DFT results

r2SCAN, with a whole hole run on sinoite (Si2ON2), element: N, hole: whole finished: first-inflection energy of the nitrogen K absorption edge with a full 1s core hole = 402.2 eV, energy of the first absorption maximum at the nitrogen K edge in the full-core-hole (FCH) approximation = 402.9 eV, N K-edge XANES first-peak cross section (full core hole) = 2.200 Mb, position of the most intense feature in the nitrogen K-edge spectrum calculated with a full 1s hole = 402.9 eV
r2SCAN, with a whole hole run on Ga3O3N [R-3m], element: N, hole: whole finished: first-inflection energy of the nitrogen K absorption edge with a full 1s core hole = 399.4 eV, energy of the first absorption maximum at the nitrogen K edge in the full-core-hole (FCH) approximation = 401.5 eV, N K-edge XANES first-peak cross section (full core hole) = 1.801 Mb, position of the most intense feature in the nitrogen K-edge spectrum calculated with a full 1s hole = 401.5 eV
r2SCAN, with a whole hole run on NOBr [Pnma], element: N, hole: whole finished: first-inflection energy of the nitrogen K absorption edge with a full 1s core hole = 400.6 eV, energy of the first absorption maximum at the nitrogen K edge in the full-core-hole (FCH) approximation = 400.96 eV, N K-edge XANES first-peak cross section (full core hole) = 13.291 Mb, position of the most intense feature in the nitrogen K-edge spectrum calculated with a full 1s hole = 401.0 eV
r2SCAN, with a whole hole run on ZnCN2 [I-42d], element: N, hole: whole finished: first-inflection energy of the nitrogen K absorption edge with a full 1s core hole = 400.1 eV, energy of the first absorption maximum at the nitrogen K edge in the full-core-hole (FCH) approximation = 400.6 eV, N K-edge XANES first-peak cross section (full core hole) = 2.235 Mb, position of the most intense feature in the nitrogen K-edge spectrum calculated with a full 1s hole = 400.6 eV